Within GGA-PBEsol, cubic manganese indium carbide (Mn<sub>3</sub>InC) [Pm-3m, no. 221] is found to have a density of states N(E) averaged over approximately E<sub>F</sub> ± 0.4 eV of 0.946 states/eV per atom, a spin polarisation near the Fermi level of -29.98 %, a VRH shear modulus G of 122.0 GPa, a Hill-averaged Young's modulus of 307.4 GPa, a C11 of 408.0 GPa and a C12 of 115.2 GPa.
A neutral F interstitial (F<sub>i</sub>) in rhombohedral HfSiC<sub>2</sub> [R3m, no. 160] (28-atom supercell, referenced to the pure elements) was studied in SevenNet-l3i5+D3(BJ) (machine-learned potential), where its formation energy E<sub>f</sub> equals -2.15 eV.
Within PET-MAD-S 1.6 (machine-learned potential), orthorhombic Zn<sub>3</sub>PbSn<sub>2</sub>As<sub>5</sub>P [I2<sub>1</sub>2<sub>1</sub>2<sub>1</sub>, no. 24] is found to have a VRH shear modulus G of 31.89 GPa, a Hill-averaged Young's modulus of 80.96 GPa, a highest Γ-point phonon frequency of the simulation cell of 316.2 cm-1 and an alloy formation enthalpy from the P-4m2 parent compounds Zn<sub>3</sub>PbSn<sub>2</sub>P<sub>6</sub> and Zn<sub>3</sub>PbSn<sub>2</sub>As<sub>6</sub> of 0.304 meV atom⁻¹.
Within MACE-MPA-0 (machine-learned potential), P substituting for C (P<sub>C</sub>) (site 2 of 5) in monoclinic Ta<sub>2</sub>Si<sub>3</sub>C<sub>5</sub> [Cm, no. 8] (1 in every 15 substituted) is found to have a ΔE<sub>sub</sub> of 0.11 eV.
Within PBE+SOC, B20 AuBe is found to have a density of states N(E) averaged over approximately E<sub>F</sub> ± 0.2 eV of 0.242 states/eV per atom.
Pb substituting for Ga in a sheet of InGaS2 (1 in 9) was studied in r²SCAN, where its a-axis length equals 3.771 angstrom, its height difference Δz between the highest and lowest atoms equals 5.184 angstrom, its average bond length at the dopant site (4 nearest neighbors) equals 2.816 angstrom and its relative variation of the area per atom equals 2.188 %.
A (001) slab of monoclinic magnesium zinc silicide (Mg<sub>2</sub>ZnSi<sub>2</sub>) [P2/c, no. 13] (film thickness 6.7 Å) was studied in GGA-PBEsol, where its surface energy equals 0.88 J/m^2.
tetragonal SrMgSnZrO<sub>6</sub> [I-4, no. 82] was studied in MACE-MPA-0 (machine-learned potential) (remark: doubtful: the cell and its end members may not have kept one structure), where its alloy formation enthalpy from the I4/m parent compounds Sr<sub>2</sub>SnZrO<sub>6</sub> and Mg<sub>2</sub>SnZrO<sub>6</sub> equals -23.54 meV atom⁻¹.
Within GGA-PBEsol, a sheet of tungsten rhenium molybdenum sulfide (WReMoS<sub>6</sub>) (remark: doubtful: it includes the strain energy of another functional's geometry) is found to have an alloy formation energy referenced to the corresponding WMo<sub>2</sub>S<sub>6</sub> and WRe<sub>2</sub>S<sub>6</sub> sheets of 0.838 meV atom⁻¹.
Within GGA-PBEsol, orthorhombic Rb<sub>2</sub>SnBr<sub>3</sub>Cl<sub>3</sub> [Fmm2, no. 42] is found to have a m<sub>e</sub>* of 0.46 m_0.
Within GGA-PBEsol, ZrTiO4 [P21/m] is found to have a mean atomic volume of 18.6 Å³ per atom.
Within SCAN, Nb substituting for Ta in AlB2-type TaB2 [P6/mmm] (12.5% Nb) is found to have a density of states N(E) averaged over approximately E<sub>F</sub> ± 0.4 eV of 0.301 states/eV per atom.
A neutral Pb monovacancy (V<sub>Pb</sub>) in cubic Pb-Sn compound PbSn [F-43m, no. 216] (32-atom host supercell, Pb-rich regime) was studied in GGA-PBE (remark: doubtful), where its formation energy E<sub>f</sub> equals 1.23 eV.
Within EAM (force field), the orthorhombic Pt-Au-Ag compound Pt<sub>3</sub>Au<sub>2</sub>Ag(010) surface [Amm2, no. 38] (film thickness 6.9 Å) is found to have a surface energy of 1.68 J/m^2.
monoclinic lanthanum yttrium scandium oxide (LaY<sub>3</sub>Sc<sub>4</sub>O<sub>12</sub>) [Pm, no. 6] was studied in HSEsol, where its calculated bandgap equals 6.13 eV.
Within rev-vdW-DF2, a neutral O vacancy in CdH2O2 [P-3m1] (30-atom cell, from the pure elements) is found to have a formation energy E<sub>f</sub> of 3.49 eV.